a-HfO2, surface OH number density = 6.7 per nm², etch step *Hf + *OH + HCl(g) → *Hf-Cl + H2O(g) (HCl turning OH into H2O), 1.19 nm² surface cell | r2SCAN+rVV10 (remark: not checked against measurements; a barrierless path may exist; a better way to the gas may need less; a higher saddle may lie on the way; a lower path may exist; one patch of a glass that a learned potential made; the saddle covers only a later part of the step) | overall activation barrier including product desorption (maximum energy increase from any state to a subsequent one) 1.22 eV
monoclinic HfO2(001) film on an amorphous SiO2 substrate, interstitial H (charge -1; 1.5 Å into the amorphous SiO2 from the interface; nearest its centre are H at 0.0 Å, Si at 1.5 Å and O at 2.3 Å) in a stack | PBEsol on HSE06 geometries (remark: atoms' shifts narrowly missed their lab check; one small model of the interface; atoms move off their sites) | defect-induced initial-state Si 2p CLS of a single atom at 1.5 Å from the centre of the defect -0.95 eV | defect-induced initial-state O 1s CLS of a single atom at 2.3 Å from the centre of the defect -0.23 eV | defect-induced initial-state O 1s CLS of a single atom at 2.4 Å from the centre of the defect -0.41 eV | defect-induced O 1s core-level binding energy shift (initial-state approximation, single atom at 2.5 Å from the defect centre, lower-valued of 2 groups there) -0.38 eV | initial-state O 1s core-level shift (CLS) in binding energy due to the defect for a single atom at 2.5 Å from its centre (higher in value of 2 inequivalent sites there) -0.26 eV | defect-induced initial-state O 1s CLS of a single atom at 2.6 Å from the centre of the defect -0.24 eV
the gas-phase dissociation Ni(CO)3(PH3) → Ni(CO)3 + PH3 | CCSD(T)//ωB97X-D3(BJ) (remark: not checked against measurements; some of this molecule's thresholds have a large triples correction) | energy required to break the bond at T = 0 K 1.13 eV
reaction Ti(CH3)Cl3* → TiCl3* + CH3* on Al-terminated γ-TiAl(110) precovered with 6.6 C2H5 per nm², surface cell area 1.37 nm² | RPBE//rev-vdW-DF2 (remark: the surface itself rearranges; an adsorbed state may be short-lived; the barrier may be far too high, as the path may not begin at the reactant's lowest pose; the layer rearranges into a higher form than its reference, and a lower one may exist; may include a further rebuilding of the surface; the reactant is unbound in this method, so this means little) | barrier height from the adsorbed reactant to the transition state 4.99 eV
the reaction MoBr4* → MoBr3* + Br* on Si-terminated hexagonal MoSi2(10-11) | rev-vdW-DF2 (remark: this method puts whole depositions too far uphill; the surface itself rearranges) | reaction energy with each species adsorbed separately -0.54 eV
ordered Ga0.5Al0.5Sb in P-4m2, Cr_Ga, chemically ordered alloy | r2SCAN+rVV10 | nearest-neighbor Cr-Sb distance (charge state 0) 2.64 Å | Cr dopant offset from the lattice site at q = 0 0.09 Å | nearest-neighbor Cr-Sb distance (charge state -1) 2.67 Å | Cr dopant offset from the lattice site at q = -1 0.01 Å | nearest-neighbor Cr-Sb distance (charge state -2) 2.66 Å | Cr dopant offset from the lattice site at q = -2 0.02 Å
amorphous In-Ga-Zn oxide (In:Ga:Zn = 2:1:1), In atom (bonded to 6 O; 3.98 Å from the defect) at interstitial H (charge -1; as a hydroxyl; nearest metals Zn at 2.4 Å, Zn at 2.4 Å, Ga at 2.8 Å, In at 2.9 Å and Ga at 3.0 Å) | HSE06 on r2SCAN geometries (remark: such values missed their lab check, which had only other elements; a learned potential made the glass; it may ionize in a larger cell; metals trap two of the electrons, and in HSE06 such forms are almost never as stable as charge +1) | ¹¹⁵In quadrupolar coupling constant C_Q 250 MHz
α-cristobalite SiO2(101) with 4.9 single silanols per nm², surface O atom (bonded to H and Si, and to Al of the adsorbate; 0.1 Å above the adsorbate-free surface's top heavy atom) beside intact adsorbed Al(NEt2)3, coverage 0.61 per nm² | r2SCAN+rVV10 (remark: at best metastable, as a reacted form is lower) | d_O-H 0.98 Å | d_O-Si 1.68 Å | O(surface)-Al(adsorbate) bond distance 1.97 Å
*HCOOH → *CHOH + *O on (CH3)3CN*-precovered Mo(110), 2.9 (CH3)3CN* nm⁻², surface cell area 1.75 nm² | harmonic transition-state theory on optB88-vdW//rev-vdW-DF2 (remark: the same calculation in rev-vdW-DF2 missed its lab check on clean surfaces' barriers) | log10 of the forward rate constant in s⁻¹ at 200 °C 9.8 | log10 of the forward rate constant in s⁻¹ at 300 °C 10.4 | log10 of the forward rate constant in s⁻¹ at 400 °C 10.8 | base-10 logarithm of the per-site reverse rate constant in s⁻¹ at 300 °C and unit coverages -3.3
short-circuited Ir/o-Hf0.5Zr0.5O2/Ir heterostructure (polar Pca2_1 phase, all layers (111)-oriented), 6 cation planes thick, ordered alloy, fcc Ir strained to fit the film, abrupt single-domain model, polarization counted from cubic fluorite, with 1 O removed for each outermost cation at its top interface, polarized away from the top interface | r2SCAN+rVV10 (remark: not checked against measurements; includes any change in the interface's reconstruction) | uncorrected oxygen removal energy at the stoichiometric interface with respect to O2 at 0 K 3.49 eV per O removed
gas-phase silylation MoH2(EtCp)2 + SiH4 → MoH(EtCp)2(SiH3) + H2 | transition-state theory with Eckart tunneling on r2SCAN-D4//ωB97X-D3(BJ) (remark: not checked against measurements) | log₁₀[k∞(100 °C)/(cm³ molec⁻¹ s⁻¹)] -39.6 | log₁₀[k∞(200 °C)/(cm³ molec⁻¹ s⁻¹)] -34.3 | log₁₀[k∞(300 °C)/(cm³ molec⁻¹ s⁻¹)] -30.7 | log₁₀[k∞(400 °C)/(cm³ molec⁻¹ s⁻¹)] -28.2
HfS2:Nb (space group P-3m1) with Nb substituting 11.1% of Hf, [Nb_Hf] = 1.7×10²¹ cm⁻³, bulk layered compound, periodic impurities in the neutral charge state, lattice vectors from r2SCAN+rVV10 before doping, SOC off | r2SCAN on r2SCAN+rVV10 geometries (remark: not checked against measurements; its carriers are neither clearly free nor bound) | mean energy of the minority-spin Nb d level in the conduction band above the valence band edge 1.67 eV | bottom of the minority-spin Nb d level in the conduction band above the valence band edge 1.26 eV | top of the minority-spin-channel Nb d band inside the conduction band, referenced to the VBM 2.57 eV | occupancy of the minority-spin Nb d resonance in the conduction band 0.0 % | Nb weight of the minority-spin Nb d level in the CB 43 %